Relaxed structures from a DFT study of Mn on Ga's site at the perfect basal screw dislocation in GaN (P63mc)

They can include metastable forms and reference structures, such as a clean host or a free molecule. Learned potentials proposed many of the starting structures, and made any amorphous part.

The defect in the dipole's cell (Ga287MnN288, charge -2, net moment 5 μB), relaxed in r2SCAN:
576
Lattice="16.6421 -15.5336 1.5917 16.5744 15.5336 -1.592 0 0 12.7345" pbc="T T T"
N 23.262 7.454 -0.686
Ga 10.365 8.081 -0.623
N 12.207 7.449 -0.472
Ga 21.431 8.091 -0.517
N 21.433 10.047 -0.497
Ga 12.208 10.67 -0.486
N 21.427 4.873 -0.403
Ga 12.22 5.499 -0.414
N 17.736 7.459 -0.407
Ga 15.897 8.092 -0.398
N 15.898 10.042 -0.402
Ga 17.738 10.68 -0.398
N 15.903 4.866 -0.31
Ga 17.742 5.508 -0.322
N 17.733 12.632 -0.325
Ga 15.894 13.268 -0.3
N 12.205 2.262 -0.18
Ga 21.382 2.915 -0.205
N 17.721 2.276 -0.129
Ga 15.893 2.915 -0.141
N 15.928 -0.317 0.141
Ga 17.76 0.329 0.12
N 21.421 -0.347 0.225
Ga 12.241 0.316 0.182
N 3.86 2.274 0.205
Ga 29.736 2.912 0.176
N 17.77 -2.903 0.328
Ga 15.933 -2.266 0.301
Ga 23.228 0.335 0.324
N 25.994 2.246 0.32
N 12.248 -2.918 0.389
Ga 21.455 -2.281 0.431
N 10.431 -0.326 0.377
Ga 10.413 -2.271 0.53
N 10.407 -5.498 0.65
N 23.295 -2.9 0.645
Ga 7.611 2.9 0.561
N 7.614 4.851 0.613
Ga 26.046 5.478 0.605
Ga 23.309 -4.849 0.663
N 27.012 -5.503 0.945
Ga 6.702 -4.855 0.933
Ga 24.201 8.081 0.877
N 6.69 -2.897 0.961
Ga 24.195 2.892 1.05
N 24.218 4.848 0.975
Ga 9.444 5.488 0.967
N 9.431 7.441 0.955
Ga 27.015 -2.266 1.064
N 20.497 7.462 1.091
Ga 13.134 8.087 1.127
N 13.137 10.035 1.111
Ga 20.504 10.678 1.111
N 28.852 -2.918 1.203
Ga 4.855 -2.273 1.172
N 27.032 -0.325 1.219
N 9.394 2.247 1.246
N 13.147 4.859 1.202
Ga 20.504 5.509 1.186
N 14.974 7.454 1.194
Ga 18.661 8.094 1.178
N 18.662 10.046 1.185
Ga 14.973 10.677 1.192
Ga 6.646 0.348 1.312
N 18.66 4.874 1.278
Ga 14.982 5.503 1.268
N 14.973 12.626 1.276
Ga 18.658 13.268 1.274
N 4.838 -0.321 1.387
Ga 28.841 0.319 1.407
N 20.437 2.269 1.424
Ga 13.135 2.912 1.402
N 32.536 -0.317 1.451
Ga 1.147 0.329 1.477
N 14.967 2.271 1.467
Ga 18.632 2.922 1.451
N 15.002 -13.262 1.715
Ga 18.68 -12.612 1.747
N 18.675 -0.319 1.743
Ga 15.001 0.323 1.715
N 13.176 -0.323 1.79
Ga 20.502 0.336 1.764
N 28.812 2.264 1.76
Ga 4.796 2.925 1.837
N 18.699 -10.661 1.908
Ga 15.013 -10.031 1.912
N 15.01 -2.909 1.909
Ga 18.692 -2.266 1.916
Ga 26.977 2.905 1.913
N 13.182 -10.673 1.973
Ga 20.536 -10.021 1.998
N 15.011 -8.08 1.989
Ga 18.696 -7.439 2.008
N 18.697 -5.49 2.002
Ga 15.011 -4.858 1.992
N 20.526 -2.909 2.026
Ga 13.172 -2.272 1.955
Ga 9.445 0.317 1.96
N 6.59 2.24 2.024
N 20.535 -8.073 2.097
Ga 13.168 -7.449 2.053
N 13.174 -5.499 2.071
Ga 20.539 -4.856 2.079
N 24.288 -0.321 2.055
N 9.465 -8.095 2.223
N 9.464 -2.908 2.164
Ga 24.245 -2.256 2.248
N 26.997 4.851 2.161
Ga 6.665 5.488 2.195
Ga 24.236 -7.45 2.306
N 24.242 -5.497 2.277
Ga 9.473 -4.859 2.253
N 7.636 -5.493 2.505
Ga 26.08 -4.857 2.523
Ga 7.64 -2.259 2.541
N 23.267 7.442 2.493
N 26.071 -2.911 2.616
N 10.389 4.85 2.6
Ga 23.273 5.483 2.577
Ga 10.365 8.083 2.56
N 12.206 7.45 2.711
Ga 21.432 8.088 2.665
N 21.435 10.044 2.686
Ga 12.208 10.671 2.698
N 3.921 -2.902 2.764
Ga 29.775 -2.269 2.82
N 7.687 -0.315 2.752
Ga 26.046 0.324 2.818
N 23.192 2.24 2.801
Ga 10.377 2.905 2.836
N 21.428 4.875 2.779
Ga 12.219 5.499 2.769
N 17.735 7.46 2.777
Ga 15.897 8.092 2.786
N 15.898 10.042 2.782
Ga 17.738 10.681 2.786
N 15.902 4.867 2.874
Ga 17.74 5.509 2.863
N 17.734 12.631 2.859
Ga 15.895 13.267 2.883
N 2.078 -0.315 3.042
N 29.783 -0.322 2.983
Ga 3.903 0.338 3.027
N 12.204 2.262 3.004
Ga 15.887 2.916 3.047
Ga 21.401 2.919 2.957
Ga 31.606 0.324 3.06
N 17.712 2.276 3.065
N 17.758 -13.258 3.316
Ga 15.925 -12.617 3.32
N 15.925 -0.318 3.327
Ga 17.754 0.33 3.309
N 21.441 -0.322 3.405
Ga 12.241 0.317 3.366
N 3.861 2.274 3.388
Ga 29.742 2.913 3.359
N 15.94 -10.667 3.49
Ga 17.774 -10.024 3.505
N 17.768 -2.903 3.516
Ga 15.93 -2.267 3.487
Ga 23.252 0.355 3.496
N 26.003 2.253 3.511
N 21.464 -10.658 3.591
Ga 12.25 -10.036 3.587
N 17.773 -8.075 3.593
Ga 15.932 -7.441 3.58
N 15.935 -5.492 3.586
Ga 17.774 -4.852 3.585
N 12.248 -2.919 3.573
Ga 21.463 -2.268 3.614
N 10.431 -0.326 3.561
N 12.242 -8.083 3.652
Ga 21.467 -7.442 3.705
N 21.47 -5.491 3.687
Ga 12.244 -4.867 3.668
Ga 10.413 -2.27 3.714
Ga 7.611 2.901 3.745
Ga 10.398 -7.455 3.8
N 10.406 -5.501 3.831
Ga 23.31 -4.847 3.848
N 23.298 -2.897 3.83
N 7.613 4.852 3.797
Ga 26.052 5.488 3.797
N 23.303 -8.092 3.876
N 27.012 -5.501 4.128
Ga 6.701 -4.851 4.117
N 6.69 -2.895 4.144
N 9.431 7.441 4.138
Ga 24.202 8.081 4.061
Ga 27.017 -2.264 4.248
Ga 24.218 2.906 4.246
N 24.225 4.859 4.161
Ga 9.444 5.488 4.151
N 20.498 7.462 4.273
Ga 13.133 8.087 4.31
N 13.137 10.035 4.294
Ga 20.505 10.678 4.294
N 28.853 -2.918 4.386
Ga 4.854 -2.272 4.355
N 27.036 -0.323 4.399
N 9.394 2.247 4.43
N 13.146 4.86 4.385
Ga 20.504 5.51 4.372
N 14.973 7.455 4.378
Ga 18.661 8.095 4.361
N 18.662 10.046 4.369
Ga 14.974 10.677 4.375
Ga 6.646 0.349 4.496
N 18.662 4.874 4.46
Ga 14.98 5.504 4.452
N 14.975 12.625 4.459
Ga 18.658 13.268 4.458
N 4.837 -0.321 4.571
N 32.539 -0.317 4.633
Ga 28.846 0.32 4.59
N 20.464 2.277 4.592
Ga 13.132 2.912 4.587
Ga 18.646 2.922 4.63
Ga 1.15 0.329 4.659
N 14.963 2.271 4.653
N 15.004 -13.261 4.897
Ga 18.682 -12.611 4.929
N 18.685 -0.314 4.925
Ga 15 0.323 4.901
N 28.821 2.265 4.941
N 13.175 -0.323 4.974
Ga 20.514 0.343 4.95
Ga 4.796 2.925 5.02
N 18.7 -10.661 5.09
Ga 15.015 -10.029 5.095
N 15.01 -2.908 5.094
Ga 13.171 -2.272 5.139
Ga 18.695 -2.262 5.099
Ga 9.445 0.318 5.143
Ga 26.989 2.909 5.103
N 13.183 -10.672 5.155
Ga 20.536 -10.021 5.181
N 15.011 -8.078 5.172
Ga 13.168 -7.447 5.236
Ga 18.697 -7.436 5.192
N 18.7 -5.487 5.185
Ga 15.011 -4.857 5.176
N 20.531 -2.9 5.208
N 24.29 -0.308 5.232
N 6.59 2.24 5.207
N 20.535 -8.073 5.281
N 13.174 -5.497 5.255
Ga 20.541 -4.85 5.263
N 9.464 -2.908 5.347
N 27.003 4.856 5.345
N 9.466 -8.089 5.407
Ga 9.473 -4.86 5.436
Ga 24.247 -2.247 5.432
Ga 6.664 5.488 5.378
Ga 24.236 -7.449 5.49
N 24.243 -5.496 5.46
N 7.635 -5.494 5.687
Ga 26.079 -4.855 5.706
Ga 7.641 -2.258 5.725
N 23.268 7.447 5.674
Ga 10.365 8.083 5.744
N 26.072 -2.909 5.798
N 10.389 4.85 5.783
Ga 23.276 5.488 5.768
Ga 21.432 8.09 5.85
N 3.921 -2.902 5.947
N 7.688 -0.315 5.936
N 23.211 2.256 5.947
N 12.206 7.45 5.895
N 21.435 10.045 5.87
Ga 12.209 10.67 5.881
Ga 29.778 -2.27 6.004
Ga 26.055 0.329 6.002
Ga 10.376 2.906 6.02
N 21.43 4.881 5.962
Ga 12.219 5.5 5.953
Ga 17.74 5.51 6.046
N 17.735 7.461 5.959
Ga 15.896 8.093 5.969
N 15.898 10.043 5.965
Ga 17.737 10.681 5.969
N 17.733 12.632 6.042
Ga 21.413 2.926 6.139
N 15.902 4.867 6.056
Ga 15.894 13.268 6.067
N 2.077 -0.315 6.227
N 29.791 -0.323 6.162
Ga 3.902 0.339 6.212
Ga 31.611 0.324 6.242
N 12.203 2.262 6.188
N 17.718 2.277 6.241
Ga 15.891 2.916 6.228
N 17.762 -13.258 6.497
Ga 15.932 -12.616 6.501
N 15.93 -0.316 6.51
Ga 17.761 0.332 6.492
Ga 29.76 2.917 6.537
N 21.452 -0.312 6.589
Ga 12.24 0.317 6.55
N 3.861 2.274 6.572
N 15.943 -10.666 6.672
Ga 17.776 -10.023 6.688
N 17.771 -2.9 6.699
Ga 15.933 -2.265 6.67
N 10.43 -0.325 6.744
Ga 23.263 0.373 6.689
N 26.013 2.253 6.681
N 21.464 -10.658 6.774
Ga 12.255 -10.032 6.772
N 12.244 -8.08 6.835
N 17.774 -8.073 6.776
Ga 15.934 -7.44 6.764
N 15.937 -5.49 6.769
Ga 17.776 -4.85 6.769
N 12.247 -2.917 6.757
Ga 21.468 -2.26 6.799
Ga 21.467 -7.44 6.888
N 21.471 -5.489 6.87
Ga 12.245 -4.865 6.852
Ga 10.413 -2.269 6.898
Ga 7.61 2.901 6.929
Ga 10.4 -7.452 6.986
N 10.407 -5.498 7.014
Ga 23.311 -4.844 7.031
N 23.301 -2.894 7.012
N 7.613 4.851 6.98
Ga 26.053 5.489 6.984
N 23.302 -8.092 7.059
Ga 24.202 8.088 7.244
N 27.013 -5.501 7.31
Ga 6.701 -4.85 7.301
N 6.69 -2.894 7.327
N 24.227 4.863 7.341
Ga 9.443 5.488 7.334
N 9.431 7.441 7.322
Ga 27.021 -2.266 7.43
Ga 24.223 2.905 7.44
Ga 4.854 -2.272 7.539
N 20.496 7.465 7.455
Ga 13.134 8.087 7.494
Ga 18.66 8.095 7.544
N 13.137 10.034 7.479
Ga 20.504 10.679 7.478
N 28.857 -2.92 7.569
N 27.051 -0.33 7.572
N 9.393 2.247 7.614
N 13.147 4.86 7.569
N 18.66 4.877 7.643
Ga 14.982 5.504 7.635
Ga 20.503 5.513 7.557
N 14.974 7.454 7.562
N 18.661 10.047 7.552
Ga 14.973 10.677 7.559
N 14.973 12.626 7.644
Ga 18.657 13.268 7.642
Ga 6.645 0.349 7.68
N 4.837 -0.32 7.755
N 32.536 -0.317 7.819
Ga 1.148 0.329 7.845
Ga 28.856 0.322 7.769
N 14.967 2.272 7.835
N 20.459 2.285 7.764
Ga 13.135 2.912 7.77
Ga 18.647 2.926 7.809
N 15.018 -13.262 8.076
Ga 18.681 -12.612 8.113
N 18.692 -0.311 8.108
Ga 15.002 0.324 8.084
Ga 20.524 0.354 8.134
N 28.852 2.264 8.108
N 13.177 -0.322 8.157
Ga 4.795 2.925 8.204
N 13.189 -10.668 8.337
N 18.699 -10.661 8.274
Ga 15.019 -10.028 8.278
N 15.011 -2.907 8.277
Ga 13.172 -2.271 8.322
Ga 18.699 -2.259 8.282
Ga 9.445 0.317 8.328
Ga 27.019 2.903 8.269
Ga 20.536 -10.021 8.365
N 15.014 -8.077 8.355
Ga 13.171 -7.446 8.421
Ga 18.697 -7.436 8.375
N 13.175 -5.496 8.438
N 18.701 -5.486 8.369
Ga 15.011 -4.856 8.36
Ga 20.543 -4.848 8.446
N 20.535 -2.897 8.39
N 24.313 -0.318 8.409
N 6.589 2.24 8.391
N 20.535 -8.073 8.464
N 9.465 -2.906 8.53
N 27.008 4.856 8.525
N 9.467 -8.085 8.59
N 24.244 -5.496 8.643
Ga 9.474 -4.857 8.62
Ga 24.253 -2.247 8.616
Ga 6.664 5.487 8.562
Ga 24.236 -7.449 8.673
N 23.262 7.464 8.848
N 7.636 -5.488 8.869
Ga 26.081 -4.856 8.89
Ga 7.64 -2.259 8.909
Ga 10.365 8.082 8.928
N 26.077 -2.912 8.982
N 23.189 2.227 9.049
N 10.389 4.85 8.967
Ga 23.278 5.498 8.952
Ga 21.431 8.093 9.032
N 3.92 -2.901 9.13
N 7.687 -0.315 9.12
N 21.427 4.886 9.142
Ga 12.219 5.499 9.137
N 12.207 7.449 9.079
N 17.735 7.461 9.144
N 15.898 10.043 9.149
N 21.432 10.049 9.054
Ga 12.208 10.669 9.065
Ga 29.775 -2.27 9.189
Ga 26.083 0.334 9.175
Ga 10.377 2.905 9.203
N 15.903 4.867 9.24
Ga 17.742 5.51 9.23
Ga 15.897 8.092 9.153
Ga 17.737 10.681 9.153
N 17.733 12.632 9.226
Ga 21.434 2.931 9.311
Ga 15.893 13.267 9.251
N 2.076 -0.315 9.411
N 29.783 -0.323 9.353
Ga 3.902 0.338 9.396
Ga 31.605 0.323 9.429
N 12.204 2.262 9.371
N 17.721 2.277 9.423
Ga 15.893 2.916 9.411
N 17.76 -13.258 9.683
Ga 15.928 -12.618 9.689
N 15.93 -0.316 9.692
Ga 12.24 0.317 9.734
Ga 17.762 0.332 9.672
Ga 29.744 2.909 9.729
N 21.465 -0.311 9.771
Ga 23.279 0.4 9.84
N 26.088 2.214 9.798
N 3.86 2.274 9.756
N 15.942 -10.667 9.857
Ga 17.775 -10.024 9.872
Ga 15.934 -7.441 9.948
N 12.248 -2.917 9.94
N 17.771 -2.901 9.88
Ga 15.933 -2.265 9.853
N 10.43 -0.326 9.928
N 21.464 -10.658 9.958
Ga 12.255 -10.032 9.955
N 12.247 -8.079 10.018
N 17.774 -8.075 9.959
N 15.937 -5.491 9.953
Ga 12.246 -4.865 10.036
Ga 17.775 -4.85 9.951
Ga 21.474 -2.257 9.981
Ga 21.467 -7.442 10.07
N 21.472 -5.492 10.051
Ga 10.413 -2.27 10.082
Ga 7.61 2.9 10.112
N 23.303 -8.093 10.243
Ga 10.402 -7.449 10.169
N 10.408 -5.495 10.197
Ga 23.311 -4.847 10.213
N 23.303 -2.898 10.194
N 7.613 4.851 10.164
Ga 26.035 5.49 10.16
Ga 24.202 8.071 10.428
N 27.012 -5.503 10.495
Ga 6.701 -4.854 10.486
N 6.69 -2.896 10.511
N 24.22 4.931 10.51
Ga 9.444 5.488 10.518
N 9.431 7.44 10.506
Ga 27.017 -2.27 10.618
N 20.498 7.463 10.64
Ga 4.855 -2.273 10.722
Mn 24.237 2.858 10.686
Ga 20.507 5.508 10.739
N 14.974 7.454 10.745
Ga 13.134 8.087 10.678
Ga 18.663 8.094 10.728
N 13.137 10.034 10.663
N 18.661 10.046 10.736
Ga 14.973 10.677 10.743
Ga 20.504 10.68 10.662
N 28.854 -2.921 10.754
N 27.037 -0.338 10.778
N 9.393 2.247 10.797
N 13.147 4.859 10.752
N 18.662 4.874 10.827
Ga 14.982 5.503 10.819
N 14.973 12.625 10.828
Ga 18.658 13.268 10.826
N 4.837 -0.321 10.938
Ga 6.646 0.348 10.863
N 20.471 2.277 10.948
N 32.535 -0.317 11.004
Ga 1.147 0.329 11.028
Ga 28.839 0.32 10.96
N 14.967 2.271 11.017
Ga 13.135 2.912 10.953
Ga 18.654 2.922 10.99
N 15.009 -13.262 11.266
Ga 18.68 -12.612 11.298
N 13.177 -0.323 11.34
N 18.689 -0.314 11.288
Ga 15.002 0.323 11.266
Ga 20.522 0.342 11.311
N 28.816 2.264 11.312
Ga 4.795 2.924 11.388
Ga 26.964 2.896 11.432
N 13.185 -10.674 11.523
N 18.699 -10.661 11.459
Ga 15.015 -10.031 11.463
Ga 20.536 -10.022 11.549
N 15.012 -8.079 11.539
Ga 15.011 -4.857 11.543
N 15.011 -2.908 11.46
Ga 13.172 -2.272 11.506
Ga 18.698 -2.263 11.464
Ga 9.445 0.317 11.511
N 20.535 -8.074 11.647
Ga 13.169 -7.448 11.605
Ga 18.696 -7.438 11.559
N 13.174 -5.498 11.623
N 18.699 -5.49 11.552
Ga 20.541 -4.855 11.625
N 20.531 -2.908 11.565
N 24.288 -0.318 11.613
N 6.589 2.24 11.575
N 9.464 -2.909 11.714
N 26.998 4.845 11.707
Ga 6.664 5.487 11.746
N 9.475 -8.077 11.771
N 24.242 -5.498 11.827
Ga 9.472 -4.862 11.804
Ga 24.246 -2.252 11.799
Ga 24.236 -7.45 11.856
N 7.635 -5.496 12.055
Ga 26.079 -4.859 12.074
Ga 7.641 -2.26 12.093
Ga 23.279 5.483 12.11
N 26.07 -2.915 12.169
N 10.389 4.85 12.15
N 3.92 -2.901 12.314
N 7.687 -0.316 12.303
Ga 29.774 -2.27 12.371
Ga 26.039 0.32 12.369
N 23.115 2.175 12.435
Ga 10.377 2.905 12.387
N 29.782 -0.323 12.536
N 2.076 -0.315 12.594
Ga 3.902 0.338 12.579
Ga 31.604 0.324 12.612
N 17.758 -13.258 12.868
Ga 15.925 -12.618 12.874
N 15.94 -10.668 13.042
N 21.464 -10.658 13.142
Ga 12.247 -10.04 13.137
Ga 17.774 -10.025 13.056
N 17.773 -8.076 13.143
Ga 15.932 -7.442 13.132
N 15.936 -5.492 13.137
Ga 17.775 -4.853 13.134
N 12.244 -8.085 13.203
N 21.469 -5.492 13.236
Ga 12.245 -4.866 13.22
Ga 21.466 -7.442 13.255
N 23.302 -8.093 13.427
Ga 10.4 -7.453 13.352
